{"compound": "Al(CH3)Cl* fragmentation step giving AlCl* + CH3* on an Rh(111) slab", "method": "harmonic transition-state theory on rev-vdW-DF2", "remark": "this method missed its lab check on barriers", "log₁₀ of the forward rate constant k_f (s⁻¹) at 200 °C": 10.6, "log₁₀ of the forward rate constant k_f (s⁻¹) at 300 °C": 10.9, "log₁₀ of the forward rate constant k_f (s⁻¹) at 400 °C": 11.1, "log10 k_b (s⁻¹ per site, unit coverages) at 300 °C": 10.0}
{"compound": "dissociation of adsorbed NH3 into adsorbed NH2 and H on Mo(321)", "method": "harmonic transition-state theory on RPBE//rev-vdW-DF2", "log₁₀ of the forward rate constant k_f (s⁻¹) at 200 °C": 5.8, "log₁₀ of the forward rate constant k_f (s⁻¹) at 300 °C": 6.9, "log₁₀ of the forward rate constant k_f (s⁻¹) at 400 °C": 7.6, "log10 k_b (s⁻¹ per site, unit coverages) at 300 °C": -4.1, "log10 of the reactive sticking coefficient at 300 °C": -2.3}
{"compound": "NHNH(a) → 2 NH(a) over Ru(10-15)", "method": "harmonic transition-state theory on r²SCAN+rVV10//rev-vdW-DF2", "remark": "the same calculation in rev-vdW-DF2 missed its lab check on barriers", "log₁₀ of the forward rate constant k_f (s⁻¹) at 200 °C": 6.3, "log₁₀ of the forward rate constant k_f (s⁻¹) at 300 °C": 7.6, "log₁₀ of the forward rate constant k_f (s⁻¹) at 400 °C": 8.5, "log10 k_b (s⁻¹ per site, unit coverages) at 300 °C": -6.6, "log10 of the reactive sticking coefficient at 300 °C": 0.0}